DFT results

Compound, Symmetry, Case, Functional, Result
AlGa3La12, "P4/mmm, No. 123", -, HSE12+SOC, N(E) within ~0.4 eV of EF 0.895 states/eV per atom
SnMo3S6Te2, P3m1, -, HSE06+D3(BJ), N(E) within ~0.4 eV of EF 0.051 states/eV per atom
Ga6S2Se2Te5, C2/m, -, r2SCAN+D3(BJ), N(E) within ~0.4 eV of EF 0.166 states/eV per atom
Ni3P-type Ta3Ge, -, -, DFT (LDA), N(E) within ~0.4 eV of EF 0.669 states/eV per atom
CuAg2NTe4, "I-4, No. 82", -, OFR2, N(E) within ~0.4 eV of EF 0.481 states/eV per atom
Ni8PtFeMn2, "Cm, No. 8", under biaxial strain of -1.6% in the (100) plane, HISS, N(E) within ~0.4 eV of EF 0.183 states/eV per atom; spin polarization near EF 9.22 %; maximum local spin moment 3.998 μ_B
Ge5Se5S, "Cm, No. 8", -, WC, N(E) within ~0.4 eV of EF 0.399 states/eV per atom
Nb4O5, "P42/nmc, No. 137", under biaxial strain of +2.4% in the (100) plane, MGGAC, N(E) within ~0.4 eV of EF 0.315 states/eV per atom
Zr5PtFe4, P4/mmm, no spin, DFT (LDA), N(E) within ~0.4 eV of EF 0.782 states/eV per atom
AlIn5N3As3, "P3m1, No. 156", lattice parameters set to In5AlN3P3 values, DFT-r2SCAN, N(E) within ~0.4 eV of EF 0.069 states/eV per atom
Re2Nb2S5Te3, "P3m1, No. 156", under biaxial strain of +2% in the (0001) plane, rev-vdW-DF2, N(E) within ~0.4 eV of EF 0.776 states/eV per atom; strain energy per atom 5.879 meV per atom; mean in-plane stress σ∥ (positive = tensile) 2.362 GPa
TiW3S7Te, P3m1, -, TASK, N(E) within ~0.4 eV of EF 0.153 states/eV per atom